Computed values

Within PW6B95-D3(BJ)//ωB97X-D3(BJ), the gas-phase reaction HfI4 + Si(O)(OSiH3)2 → Hf(OSiI(OSiH3)2)I3 (second reactant: a molecular model of a silanone, which is an Si=O; surface modeled: silica) (remark: not checked against measurements) is found to have a reaction enthalpy at 298 K of -291.8 kJ/mol. Within r2SCAN-D4//PBE0-D3(BJ), the gas-phase reaction Ni(MeCp)2 + HF → Ni(MeCp)F + MeCpH (remark: not checked against measurements) is found to have a reaction enthalpy at 298 K of 62.1 kJ/mol. the gas-phase reaction Te(SiMe3)2 + NH3 → Te(SiMe3)(NH2) + SiHMe3 was studied in r2SCAN-D4//PBE0-D3(BJ) (remark: not checked against measurements), where its reaction enthalpy at 298 K equals 133.5 kJ/mol. the gas-phase reaction AlH3 → AlH2 + H was studied in RPBE//PBE0-D3(BJ) (remark: not checked against measurements), where its reaction enthalpy at 298 K equals 324.2 kJ/mol. Within CCSD(T)//ωB97X-D3(BJ), the protonolysis reaction Al(CH3)3(g) + HCOOH(g) → Al(HCOO)(CH3)2(g) + CH4(g) is found to have a reaction enthalpy at 298 K of -217.0 kJ/mol. the gas-phase reaction MoO2F → MoO2 + F was studied in r2SCAN-D4//PBE0-D3(BJ), where its reaction enthalpy at 298 K equals 576.8 kJ/mol. the gas-phase reaction Si2Cl6 + HF → SiFCl3 + SiHCl3 was studied in CCSD(T)//PBE0-D3(BJ) (remark: not checked against measurements), where its reaction enthalpy at 298 K equals -143.5 kJ/mol. the gas-phase reaction Al(CH2CHCH2)(CH3)2 → AlH(CH3)2 + CH2CCH2 was studied in RPBE//PBE0-D3(BJ) (remark: the same calculation in ωB97M-V missed its lab check), where its reaction enthalpy at 298 K equals 136.2 kJ/mol. the gas-phase reaction Hf(OMe)3(OiPr) → HfH(OMe)3 + Me2CO was studied in r2SCAN-D4//PBE0-D3(BJ) (remark: not checked against measurements), where its reaction enthalpy at 298 K equals 210.5 kJ/mol. the gas-phase reaction Rh(EtCp)(cod) → RhH(cod) + cyclo[C(CHCH3)CHCHCHCH] (cod: 1,5-cyclooctadiene) was studied in rev-vdW-DF2//PBE0-D3(BJ) (remark: not checked against measurements), where its reaction enthalpy at 298 K equals 294.8 kJ/mol. Within PBE0-D3(BJ)//ωB97X-D3(BJ), the gas-phase reaction Si(CH3)2(N(CH3)2)2 + SiH(OSiH3)3 → Si(CH3)2(N(CH3)2)(Si(OSiH3)3) + HN(CH3)2 (second reactant: a molecular model of a hydride; surface modeled: silica) (remark: not checked against measurements) is found to have a reaction enthalpy at 298 K of 63.1 kJ/mol. the gas-phase reaction InEt2(hmds) + HF → InEt2F + SiMe3(NHSiMe3) (hmds: bis(trimethylsilyl)amido) was studied in ωB97M(2)//PBE0-D3(BJ) (remark: not checked against measurements), where its reaction enthalpy at 298 K equals -44.0 kJ/mol. the gas-phase reaction Ru(hfac)2(CO)2 → Ru(hfac)(CO)2 + hfac (hfac: hexafluoroacetylacetonate) was studied in RPBE//PBE0-D3(BJ) (remark: not checked against measurements), where its reaction enthalpy at 298 K equals 263.9 kJ/mol. the gas-phase reaction BHCl2 → BCl2 + H was studied in optB88-vdW//PBE0-D3(BJ) (remark: not checked against measurements), where its reaction enthalpy at 298 K equals 426.8 kJ/mol. Within optB88-vdW//PBE0-D3(BJ), the gas-phase reaction CHCCHCCCHCHO → CHCCHCCCH + HCO (remark: not checked against measurements) is found to have a reaction enthalpy at 298 K of 331.3 kJ/mol. the gas-phase reaction Si(CH3)3(N(C(CH3)(NCH(CH3)2))(CH(CH3)2)) → Si(CH3)3(N(C(CH3)(NCHCH3))(CH(CH3)2)) + CH3 was studied in r2SCAN+rVV10//PBE0-D3(BJ) (remark: not checked against measurements), where its reaction enthalpy at 298 K equals 271.4 kJ/mol. the gas-phase reaction Pb(NEtMe)2 → PbH(NEtMe) + MeN=CHMe was studied in ωB97M(2)//PBE0-D3(BJ) (remark: not checked against measurements), where its reaction enthalpy at 298 K equals 91.6 kJ/mol. the gas-phase reaction CH3C(CH2)NC(CH3)NC(CH3)CH3 → CH3C(CH3)NC(CH3)NH + CH2CCH2 was studied in ωB97M-V//PBE0-D3(BJ) (remark: not checked against measurements), where its reaction enthalpy at 298 K equals 139.1 kJ/mol. Within RPBE//PBE0-D3(BJ), the gas-phase reaction Pt(CH3)2(CO)2 → Pt(CH3)2(CO) + CO (remark: not checked against measurements) is found to have a reaction enthalpy at 298 K of 117.5 kJ/mol. Within r2SCAN-D4//PBE0-D3(BJ), the gas-phase reaction BiH2(NHMe) → BiH3 + HN=CH2 (remark: not checked against measurements) is found to have a reaction enthalpy at 298 K of 84.3 kJ/mol. the gas-phase reaction SiI3N(CH3)2 → SiI2N(CH3)2 + I was studied in ωB97M-V//PBE0-D3(BJ), where its reaction enthalpy at 298 K equals 277.6 kJ/mol. Within r2SCAN-D4//PBE0-D3(BJ), the gas-phase reaction HMe-amd → CH3NCCH2 + CH3NH2 (HMe-amd: N,N'-dimethylacetamidine) (remark: not checked against measurements) is found to have a reaction enthalpy at 298 K of 149.5 kJ/mol. Within CCSD(T)//ωB97X-D3(BJ), the gas-phase reaction MoF6 + Si(NH2)3 → MoF5 + SiF(NH2)3 (second reactant: a molecular model of a K centre, which is a threefold Si with an unpaired electron; surface modeled: silicon nitride) (remark: not checked against measurements; the pair has a much lower bound form, so the molecule may stay on the site instead) is found to have a reaction enthalpy at 298 K of -338.0 kJ/mol. Within CCSD(T)//PBE0-D3(BJ), the gas-phase reaction SiH2Me2 + NH3 → SiHMe2(NH2) + H2 is found to have a reaction enthalpy at 298 K of -43.6 kJ/mol. Within r2SCAN+rVV10//PBE0-D3(BJ), the gas-phase reaction SiCl3OH → SiCl2O + HCl (remark: not checked against measurements) is found to have a reaction enthalpy at 298 K of 282.9 kJ/mol. the exchange reaction NbF5(g) + AlCl3(g) → NbClF4(g) + AlCl2F(g) was studied in CCSD(T)//ωB97X-D3(BJ) (remark: not checked against measurements), where its reaction enthalpy at 298 K equals 0.2 kJ/mol. the gas-phase silylation Cu(iPr-amd) + Si2H6 → Cu(SiH3) + SiH3N(C(CH3)(NCH(CH3)2))(CH(CH3)2) (iPr-amd: N,N'-diisopropylacetamidinate) was studied in r2SCAN-D4//ωB97X-D3(BJ) (remark: not checked against measurements), where its reaction enthalpy at 298 K equals -48.1 kJ/mol. Within r2SCAN-D4//PBE0-D3(BJ), the gas-phase reaction Si(OH)(OtBu)3 + H2O → Si(OH)2(OtBu)2 + tBuOH (remark: not checked against measurements) is found to have a reaction enthalpy at 298 K of 4.2 kJ/mol. the protonolysis reaction AlCl3(g) + HI(g) → AlCl2I(g) + HCl(g) was studied in PBE0-D3(BJ)//ωB97X-D3(BJ), where its reaction enthalpy at 298 K equals 7.9 kJ/mol. Within PBE0-D3(BJ)//ωB97X-D3(BJ), the gas-phase silylation Rh(hfac)(CO)2 + Si2H6 → Rh(SiH3)(CO)2 + SiH3OC(CF3)(CHC(CF3)(O)) (hfac: hexafluoroacetylacetonate) (remark: not checked against measurements) is found to have a reaction enthalpy at 298 K of 68.6 kJ/mol. the gas-phase reaction SiBr2Cl2 → SiBr2Cl + Cl was studied in CCSD(T)//PBE0-D3(BJ) (remark: not checked against measurements), where its reaction enthalpy at 298 K equals 441.0 kJ/mol. the exchange reaction ZrF4(g) + Al(CH3)3(g) → Zr(CH3)F3(g) + Al(CH3)2F(g) was studied in PBE0-D3(BJ)//ωB97X-D3(BJ) (remark: not checked against measurements), where its reaction enthalpy at 298 K equals 17.7 kJ/mol.